Task: estimate the LDA+U result for Cu substituting for Mg in MgZrN2 (space group Pnma) (1 in 8).
Answer: net spin moment of the cell 1 μB and largest spin moment on one atom 0.452 μB

Q: What does r2SCAN+rVV10 give for Cu substituting for Fe (CuFe) in FeZrBr6 (space group C2/m, #12) (1 of 4 replaced) (remark: doubtful: the moment doesn't fit the electron count, so bands are partly filled on this k-mesh)?
A: The net spin moment of the cell is 4.449 μB and the largest spin moment on one atom is 3.665 μB.

Task: estimate the r2SCAN+rVV10 result for vanadium substituting for Mo in Na3MoCl6 (space group P-31c, #163) (1 of 4 replaced).
Answer: net spin moment of the cell 11 μB and largest spin moment on one atom 2.282 μB

Q: What does r2SCAN+rVV10 give for a neutral Pt vacancy (VPt) (site 3 of 5) in MoCoPt14 (space group P4/mmm, #123) (32 atoms/cell) (remark: doubtful)?
A: The net spin moment of the cell is 8.899 μB.

Task: estimate the PBEsol result for Ge substituting for Al (Ge_Al) in AlVO4 (space group F-43m, #216) (12.5% Ge substitution).
Answer: net spin moment of the cell 1 μB and largest spin moment on one atom 0.154 μB

Task: estimate the HSE06 result for Sb substituting for Te (SbTe) (site 1 of 3) in Cd4Hg4S5Te3 (space group Pm, #6) (1 of 6 replaced) (remark: doubtful).
Answer: net spin moment of the cell 0.500 μB and largest spin moment on one atom 0.230 μB

Task: estimate the r²SCAN result for a neutral Mg vacancy (VMg) (next to 3 S and 1 Se) in MgCdSSe (space group Cm, #8) (36 atoms/cell).
Answer: net spin moment of the cell 2 μB and largest spin moment on one atom 0.502 μB

Task: estimate the mBEEF result for Se substituting for I in AgFeI4 (space group I-4) (25% Se) (remark: not the ground state).
Answer: net spin moment of the cell 6 μB and largest spin moment on one atom 3.718 μB

Task: estimate the r²SCAN result for a neutral Cl vacancy (VCl) (site 2 of 2) in MoO2Cl2 (space group Cc, #9) (30 atoms/cell).
Answer: net spin moment of the cell 1 μB

Task: estimate the r²SCAN result for a neutral Li-on-Ta antisite defect (LiTa) in LiBa4Ta3O12 (space group Im-3m, #229) (40 atoms/cell).
Answer: net spin moment of the cell 4 μB and largest spin moment on one atom 0.841 μB

Q: What does r²SCAN give for Mo substituting for vanadium (Mo_V) in Ca2VN3 (space group Cmc21, #36) (1 of 6 replaced)?
A: The net spin moment of the cell is 1 μB and the largest spin moment on one atom is 0.289 μB.

Q: What does optB88-vdW give for Sc substituting for Mg (ScMg) in MgNbOsGa (space group F-43m, #216) (1 of 8 replaced) (remark: doubtful)?
A: The net spin moment of the cell is 0.397 μB and the largest spin moment on one atom is 0.103 μB.